{"formula": "ZnTi6Ge", "sg": "P-6m2", "xc": "r2SCAN meta-GGA", "calculated density [g/cm^3]": 5.53, "signed distance to the hull of all other phases (positive above) [meV per atom]": 30, "cohesive energy (E_coh) [eV/atom]": 4.47, "DOS at E_F [per eV per atom]": 0.45}
{"formula": "Cr2SiO4", "sg": "Fddd", "xc": "r2SCAN+U+rVV10", "calculated density [g/cm^3]": 4.30, "signed distance to the hull of all other phases (positive above) [meV per atom]": 87}
{"formula": "PdPt3S4", "sg": "Cmmm", "xc": "HSEsol", "E_f [eV/atom]": -0.63}
{"formula": "InCd2Ni3", "sg": "P6/mmm", "xc": "r2SCAN meta-GGA", "E_f [eV/atom]": -0.04}
{"formula": "SrTl3Br5", "sg": "P2_12_12_1", "xc": "HSE06 hybrid DFT", "theoretical bandgap [eV]": 4.03}
{"formula": "ScRbF4", "sg": "Cmc2_1", "xc": "r2SCAN+rVV10", "calculated density [g/cm^3]": 3.40, "signed distance to the hull of all other phases (positive above) [meV per atom]": 29, "cohesive energy (E_coh) [eV/atom]": 5.35}
{"formula": "Ti3FeCu3NdO12", "sg": "R-3", "xc": "r2SCAN+U", "remark": "4f moments left out", "net magnetization after relaxing the spin orientations [T]": 0.11, "net magnetization per magnetic atom after relaxation of the spin directions [μB]": 0.50}
{"formula": "Fe4Ti3Sb3", "sg": "P3m1", "xc": "r2SCAN meta-GGA", "theoretical bandgap [eV]": 0.00}
{"formula": "GaCuPd2", "sg": "I4/mmm", "xc": "the RPA on formation and cohesion (on PBEsol's orbitals)", "ΔE_f^RPA [eV/atom]": -0.54, "cohesive energy in the random-phase approximation [eV/atom]": 3.77}
{"formula": "Ir4FeMn5", "sg": "I4_1md", "xc": "r2SCAN meta-GGA", "maximum local magnetic moment [μB]": 3.58, "energy of the lowest non-ferromagnetic order relative to the ferromagnetic state [meV per magnetic atom]": -353.2}
{"formula": "Ba2AsCl", "sg": "Pnma", "xc": "r2SCAN meta-GGA", "E_f [eV/atom]": -1.99}
{"formula": "PdRb2O2", "sg": "Immm", "xc": "r2SCAN+rVV10", "bulk modulus [GPa]": 64}